crystal  space group  method  heat of formation [eV per atom]
Zn2Si (zinc silicide)  Fm-3m  PET-OMAD-S (machine-learned potential)  0.10